Simulation summary

Formula & Space group & Case & Functional & Remark & Result \\
\hline
C & Fd$\bar{3}$m & strained along the (110) plane normal, no lateral cell relaxation & DFT (r2SCAN) & past the first instability in r2SCAN & lowest phonon frequency (over a small supercell's wavevectors without the translations, negative if imaginary, at 21% tensile strain) 10.52 THz \\
TiN & Fm$\bar{3}$m & uniaxial tension along [111] superimposed on a constant hydrostatic pressure of 4 GPa, other stress components relaxed, stress and strain relative to the hydrostatic state & DFT (r2SCAN) & past the first instability in r2SCAN & lowest phonon frequency (over a small supercell's wavevectors without the translations, negative if imaginary, at 17.5% tensile strain) -1.52 THz; lowest phonon frequency (over a small supercell's wavevectors without the translations, negative if imaginary, at 20% tensile strain) -2.88 THz; lowest phonon frequency (over a small supercell's wavevectors without the translations, negative if imaginary, at 22.5% tensile strain) -3.76 THz; lowest phonon frequency (over a small supercell's wavevectors without the translations, negative if imaginary, at 25% tensile strain) -6.26 THz; lowest phonon frequency (over a small supercell's wavevectors without the translations, negative if imaginary, at 37.5% tensile strain) -13.44 THz \\
GaN & P6$_{3}$mc & WZ, (0001)[1$\bar{1}$00] shear loading, other σ$_{ij}$ = 0 & DFT (r2SCAN) & - & lowest phonon frequency (over a small supercell's wavevectors without the translations, negative if imaginary, at 31.5% shear strain) 1.34 THz \\
Fe & Im$\bar{3}$m & (001)[100] shear loading, all other σ$_{ij}$ = 0 & DFT (PBEsol) & - & lowest phonon frequency (over a small supercell's wavevectors without the translations, negative if imaginary, at 17.5% shear strain) 3.93 THz \\
CaF$_{2}$ & Fm$\bar{3}$m & CaF2-type, under pure shear stress on (111) along [11$\bar{2}$] & DFT (r2SCAN) & - & lowest phonon frequency (over a small supercell's wavevectors without the translations, negative if imaginary, at 14% shear strain) 1.90 THz \\
NbLiO$_{3}$ & R3c & structure type LiNbO$_{3}$, compressive load ∥ [0001], other σ$_{ij}$ = 0 & DFT (r2SCAN) & past the first instability in r2SCAN & lowest phonon frequency (over a small supercell's wavevectors without the translations, negative if imaginary, at 18% compressive strain) 3.69 THz; lowest phonon frequency (over a small supercell's wavevectors without the translations, negative if imaginary, at 20% compressive strain) 3.07 THz; lowest phonon frequency (over a small supercell's wavevectors without the translations, negative if imaginary, at 22% compressive strain) 2.19 THz; lowest phonon frequency (over a small supercell's wavevectors without the translations, negative if imaginary, at 28.5% compressive strain) -3.54 THz \\
Ge & Fd$\bar{3}$m & under uniaxial tension along [111], all other stress components relaxed & DFT (r2SCAN) & - & lowest phonon frequency (over a small supercell's wavevectors without the translations, negative if imaginary, at 15% tensile strain) 2.13 THz \\
Si & Fd$\bar{3}$m & uniaxial tension along [111] superimposed on a constant hydrostatic tensile stress of 2 GPa, other stress components relaxed, stress and strain relative to the hydrostatic state & DFT (r2SCAN) & - & lowest phonon frequency (over a small supercell's wavevectors without the translations, negative if imaginary, at 15% tensile strain) 4.21 THz \\
Mo & Im-3m & in compression along [100], other stresses relaxed & DFT (r2SCAN) & - & lowest phonon frequency (over a small supercell's wavevectors without the translations, negative if imaginary, at 10% compressive strain) 3.45 THz \\
ZnO & P6$_{3}$mc & WZ, (10$\bar{1}$0)[0001] shear loading, other σ$_{ij}$ = 0 & DFT (r2SCAN) & past the first instability in r2SCAN & lowest phonon frequency (over a small supercell's wavevectors without the translations, negative if imaginary, at 31.5% shear strain) 1.02 THz \\
MoSi2 & I4/mmm & C11b structure, in tension along [100], other stresses relaxed & DFT (r2SCAN) & past the first instability in r2SCAN & lowest phonon frequency (over a small supercell's wavevectors without the translations, negative if imaginary, at 15% tensile strain) -1.06 THz \\
Cu & Fm$\bar{3}$m & uniaxial tension along [100] superimposed on a constant hydrostatic pressure of 8 GPa, other stress components relaxed, stress and strain relative to the hydrostatic state & DFT (r2SCAN) & - & lowest phonon frequency (over a small supercell's wavevectors without the translations, negative if imaginary, at 7.5% tensile strain) 2.73 THz \\
TiSi$_{2}$ & Fddd & C54 structure, axes b < a < c, in biaxial tension in (100), equal strains in the plane, free along its normal & DFT (r2SCAN) & past the first instability in r2SCAN & lowest phonon frequency (over a small supercell's wavevectors without the translations, negative if imaginary, at 10% biaxial strain) -0.95 THz; lowest phonon frequency (over a small supercell's wavevectors without the translations, negative if imaginary, at 12% biaxial strain) -3.73 THz \\
Al2O3 & R-3c & corundum-type structure, in uniaxial strain normal to (11-20), lateral lattice held & DFT (r2SCAN) & past the first instability in r2SCAN & lowest phonon frequency (over a small supercell's wavevectors without the translations, negative if imaginary, at 15% tensile strain) -4.86 THz \\
MgO & Fm-3m & in shear on (111) along [-1-12], other stresses relaxed & DFT (r2SCAN) & past the first instability in r2SCAN & lowest phonon frequency (over a small supercell's wavevectors without the translations, negative if imaginary, at 17.5% shear strain) -3.42 THz; lowest phonon frequency (over a small supercell's wavevectors without the translations, negative if imaginary, at 21% shear strain) -4.99 THz \\
AlN & P6$_{3}$mc & WZ, (11$\bar{2}$2)[$\bar{1}$$\bar{1}$23] shear loading, other σ$_{ij}$ = 0 & DFT (r2SCAN) & - & lowest phonon frequency (over a small supercell's wavevectors without the translations, negative if imaginary, at 21% shear strain) 3.77 THz \\
CoSi$_{2}$ & Fm$\bar{3}$m & CaF2-type, under pure shear stress on (001) along [100] & DFT (r2SCAN) & - & lowest phonon frequency (over a small supercell's wavevectors without the translations, negative if imaginary, at 7% shear strain) 2.02 THz \\
HfO2 & P21/c & baddeleyite structure, axes a < b < c, β = 100°, in hydrostatic tension & DFT (r2SCAN) & - & lowest phonon frequency (over a small supercell's wavevectors without the translations, negative if imaginary, at 3% mean linear strain) 2.26 THz \\
Si$_{3}$N$_{4}$ & P6$_{3}$/m & β-Si$_{3}$N$_{4}$ structure, uniaxial tensile stress along [10$\bar{1}$0] & DFT (r2SCAN) & - & lowest phonon frequency (over a small supercell's wavevectors without the translations, negative if imaginary, at 20% tensile strain) 4.87 THz \\
Ga$_{2}$O$_{3}$ & C2/m & β-Ga2O3 structure type with b < c < a and β = 104°, under (100) biaxial tension, equal in-plane strains, zero out-of-plane normal stress & DFT (r2SCAN) & past the first instability in r2SCAN & lowest phonon frequency (over a small supercell's wavevectors without the translations, negative if imaginary, at 8% biaxial strain) 1.03 THz \\
WSi2 & I4/mmm & C11b structure, under a constant hydrostatic pressure of 8 GPa, in tension along [100], other stresses relaxed, stress and strain counted from the hydrostatic state & DFT (r2SCAN) & past the first instability in r2SCAN & lowest phonon frequency (over a small supercell's wavevectors without the translations, negative if imaginary, at 15% tensile strain) -1.89 THz \\
W & Im$\bar{3}$m & hydrostatic tensile loading & DFT (r2SCAN) & past the first instability in r2SCAN & lowest phonon frequency (over a small supercell's wavevectors without the translations, negative if imaginary, at 12% mean linear strain) -1.60 THz \\
TaLiO$_{3}$ & R3c & LiNbO$_{3}$-type crystal, [0001] tensile test, cell otherwise free to relax & DFT (r2SCAN) & - & lowest phonon frequency (over a small supercell's wavevectors without the translations, negative if imaginary, at 10% tensile strain) 3.09 THz; lowest phonon frequency (over a small supercell's wavevectors without the translations, negative if imaginary, at 12.5% tensile strain) 2.79 THz \\
NiAl & Pm-3m & in shear on (123) along [11-1], other stresses relaxed & DFT (r2SCAN) & - & lowest phonon frequency (over a small supercell's wavevectors without the translations, negative if imaginary, at 24.5% shear strain) 1.17 THz \\
Rh & Fm$\bar{3}$m & hydrostatic tensile loading & DFT (r2SCAN) & run without spin, though a magnetic state lies lower at the highest stress; past the first instability in r2SCAN & lowest phonon frequency (over a small supercell's wavevectors without the translations, negative if imaginary, at 10% mean linear strain) -1.27 THz \\